Compound; Space group; Case; Theory; Remark; Result
Ag1 Cu3 P4 Sr2; P-4m2; neutral vacancy on the P sublattice (V_{P}) (site 2 of 3), 30-atom host supercell, chemical potentials taken from the elemental phases; DFT-HSE06; doubtful: it includes the strain energy of another functional's geometry; energy of formation -0.1 eV
Ru2CoAl3; I4/mmm; Fe substituting for Co, 12.5% Fe; DFT-PBEsol; -; "electronic density of states near the Fermi level (within about 0.4 eV) 0.675 states/eV per atom; spin polarisation near the Fermi level -9.16 %; total magnetic moment per cell 2.527 Bohr magnetons; maximum local spin moment 1.901 Bohr magnetons"
Ag2 Ge1 In2 Se6; Cc; vanadium-for-Ge substitution, 1 in every 4 substituted; DFT-r2SCAN; -; "total magnetic moment per cell 1 Bohr magnetons; maximum local spin moment 1.049 Bohr magnetons"
Pd4S; P-421c; -; DFT-HSE06; -; mean atomic volume 15 A^3/atom
Fe1 Ta4 Zn1; P4/mcc; (1 0 1) surface plane, t_film = 5.8 Å; DFT (LDA); -; E_vac − EF 4.0 eV
Co1 O2 Rb5 Te1; P4/mmm; neutral vacancy on the Rb sublattice (V_{Rb}) (13-fold site), supercell size: 36 atoms; DFT-r2SCAN; -; "calculated widest band gap in the vicinity of the Fermi level 0.801 eV; calculated highest occupied to lowest unoccupied eigenvalue gap 0.000 eV"
ZrCuGa; P-6m2; (11-20) surface, 10.4 Å film; DFT-r2SCAN; -; E_vac − EF 4.3 eV
sodium peroxide; P63/mmc; (11-20) surface plane, t_film = 7.4 Å; DFT-r2SCAN; -; surface energy 0.8 J/m^2
SrAl2Te4; -; (100) film, about 12 Å thick (on the ordered crystal's own axes); DFT-PBEsol; -; ionization energy 5.5 eV
Al2S2Se; I41md; neutral Al vacancy, 40-atom cell, from the pure elements; DFT-PBEsol; -; energy of formation 4.4 eV
Au1 Ca2 Pt1; Amm2; Pd-for-Pt substitution (Pd_{Pt}), 1 in every 6 substituted; DFT-r2SCAN; -; "cell length a 4.471 Å; lattice parameter b 3.971 Å; cell length c 10.79 Å; average nearest-neighbor distance at the 9-coordinate dopant site 3.028 Å; per-atom volume change ΔV/V0 0.261 %"
6H-lead(II) iodide; -; 2D sheet, thickness of 3 layers; r2SCAN+D3(BJ); -; "average nearest-neighbor distance 3.243 Å; separation of the outermost nuclei along the surface normal 17.88 Å; average spacing between neighboring layers 7.065 Å"
delafossite ScCuO2; R-3m; Mo substituting for Sc, 1 in 7; mBJ; doubtful; "total magnetic moment per cell 3 Bohr magnetons; maximum local spin moment 2.555 Bohr magnetons"
LaGaSbBi; P21; -; DFT-HSE06; -; calculated highest occupied to lowest unoccupied eigenvalue gap 0.000 eV
Ba1 Ni2 O8 P2; R-3; -; PBEsol+DMFT; -; "largest lasting magnetic moment of any d shell in the paramagnetic regime 1.878 Bohr magnetons; maximum instantaneous local moment of a d shell 1.910 Bohr magnetons"
Au1 Ca1 Zn3; I4mm; -; PET-OMat-S (machine-learned potential); without LO-TO splitting; top zone-centre optical mode 191 1/cm